| Compound | System | Theory | Remark | Result |
|---|---|---|---|---|
| distorted bare cubic TaN(100) surface | reaction Hf(NMe2)4 → C8H23HfN4* + H* (by C-H scission, with the H going to the surface's N; Hf(NMe2)4 = tetrakis(dimethylamido)hafnium), A = 1.54 nm² per cell | r2SCAN+rVV10 | the ideal slab's distortion is peculiar to this cell | H–N separation at the saddle point for the bond that forms 1.23 Å; dTS(C–H) of the bond cleaved in the reaction 1.51 Å; lower bound on the saddle-point imaginary frequency 1110 cm^-1 |
| ZnO(0001) (wurtzite, hydroxylated, bridging OH 5.6/nm²) | reaction C6H6N* + H* → aniline at a full inhibitor layer of aniline (bound by aniline + OH* → C6H6N* + H2O; 4.9 per nm²), A = 1.44 nm² per cell | r2SCAN+rVV10 | the polar slab has an unscreened field | H–N separation at the saddle point for the bond that forms 1.19 Å; dTS(O–H) of the bond cleaved in the reaction 1.44 Å; shorter of the two scissile nitrogen–zinc bond distances at the transition state 2.34 Å; nitrogen–zinc distance in the transition state for the longer of the two such bonds broken in the reaction 2.86 Å; lower bound on the saddle-point imaginary frequency 670 cm^-1; zero-point energy change from the reactant state to the transition state -0.09 eV |
| disordered RuO2 layer on Ru(0001), with 3.8 OH per nm² (a model of ruthenium's native oxide) | reaction O-H* + Hf(NEtMe)4 → O-Hf(NEtMe)3* + HNEtMe (Hf(NEtMe)4 = tetrakis(ethylmethylamido)hafnium), 1.57 nm² cell | r2SCAN+rVV10 | a structure isn't fully relaxed; one patch of a glass that a learned potential made | H–N separation at the saddle point for the bond that forms 1.51 Å; Hf–O separation at the saddle point for the bond that forms 2.20 Å; dTS(O–H) of the bond cleaved in the reaction 1.07 Å; dTS(Hf–N) of the bond cleaved in the reaction 2.18 Å; lower bound on the saddle-point imaginary frequency 216 cm^-1 |
| Si(100)-(2×1) with one Si–NH2 and one Si–H per dimer and all Si–NH2 sites along the same edge of the row | reaction N-H* + Hf(NEtMe)4 → N-Hf(NEtMe)3* + HNEtMe (Hf(NEtMe)4 = tetrakis(ethylmethylamido)hafnium), A = 1.18 nm² per cell | r2SCAN+rVV10 | crowded by its periodic images | H–N separation at the saddle point for the bond that forms 1.37 Å; Hf–N separation at the saddle point for the bond that forms 2.37 Å; dTS(N–H) of the bond cleaved in the reaction 1.25 Å; dTS(Hf–N) of the bond cleaved in the reaction 2.24 Å; lower bound on the saddle-point imaginary frequency 1130 cm^-1; zero-point vibrational energy (ZPVE) correction to the transition-state energy vs separated reactants -0.03 eV |
| bare TiN(100) | reaction Ru(acac)2(CO)2 → C12H13O6Ru* + H* (by C-H scission, with the H going to the surface's N; Ru(acac)2(CO)2 = bis(acetylacetonato)dicarbonylruthenium), 1.78 nm² cell | r2SCAN+rVV10 | - | H–N separation at the saddle point for the bond that forms 1.29 Å; dTS(C–H) of the bond cleaved in the reaction 1.45 Å; lower bound on the saddle-point imaginary frequency 1347 cm^-1; zero-point vibrational energy (ZPVE) correction to the transition-state energy vs separated reactants -0.21 eV |
| amorphous Si3N4 with 4.3 F and 4.3 NH per nm² | reaction N-H* + Hf(NEtMe)4 → N-Hf(NEtMe)3* + HNEtMe (Hf(NEtMe)4 = tetrakis(ethylmethylamido)hafnium), 1.16 nm² cell | r2SCAN+rVV10 | crowded by its periodic images; one patch of a glass that a learned potential made; the slab has a lower form | H–N separation at the saddle point for the bond that forms 1.38 Å; Hf–N separation at the saddle point for the bond that forms 2.60 Å; dTS(N–H) of the bond cleaved in the reaction 1.25 Å; dTS(Hf–N) of the bond cleaved in the reaction 2.19 Å; lower bound on the saddle-point imaginary frequency 1118 cm^-1; zero-point vibrational energy (ZPVE) correction to the transition-state energy vs separated reactants -0.03 eV |
| wurtzite CoO(0001) with 5.7 bridging OH per nm² (a model of cobalt's native oxide), carrying the product of O-H* + Mo(NtBu)2(NMe2)2 → O-Mo(NtBu)2(NMe2)* + HNMe2 | reaction Mo(NtBu)2(NMe2)* + H2 → MoH(NtBu)(NHtBu)(NMe2)*, A = 1.40 nm² per cell | r2SCAN+rVV10 | the reference surface relaxed to a lower form | H–N separation at the saddle point for the bond that forms 1.34 Å; Mo–H separation at the saddle point for the bond that forms 1.87 Å; H-H distance at the transition state, for a bond that the reaction breaks 1.09 Å; lower bound on the saddle-point imaginary frequency 1195 cm^-1 |
| aminated m-HfO2(001) (3.8 μ-NH2 and 3.8 μ-OH per nm²) | reaction C6H6N* + H* → aniline at a full inhibitor layer of aniline (bound by aniline + NH2* → C6H6N* + NH3; 3.8 per nm²), A = 1.06 nm² per cell | r2SCAN+rVV10 | the slab has a lower form | H–N separation at the saddle point for the bond that forms 1.42 Å; dTS(O–H) of the bond cleaved in the reaction 1.12 Å; shorter of the two scissile nitrogen–hafnium bond distances at the transition state 2.26 Å; nitrogen–hafnium distance in the transition state for the longer of the two such bonds broken in the reaction 3.39 Å; lower bound on the saddle-point imaginary frequency 658 cm^-1; zero-point energy change from the reactant state to the transition state -0.15 eV |
| amorphous WO3 with 4.1 OH per nm² (a model of tungsten's native oxide), carrying the product of O-H* + Mo(NtBu)2(NMe2)2 → O-Mo(NtBu)2(NMe2)* + HNMe2 | reaction Mo(NtBu)2(NMe2)* + H2 → MoH(NtBu)2* + HNMe2, A = 1.46 nm² per cell | r2SCAN+rVV10 | one patch of a glass that a learned potential made; the precursor's own reaction is doubtful | H–N separation at the saddle point for the bond that forms 1.49 Å; Mo–H separation at the saddle point for the bond that forms 1.88 Å; H-H distance at the transition state, for a bond that the reaction breaks 0.96 Å; dTS(Mo–N) of the bond cleaved in the reaction 2.09 Å; lower bound on the saddle-point imaginary frequency 1176 cm^-1; zero-point vibrational energy (ZPVE) correction to the transition-state energy vs separated reactants 0.12 eV |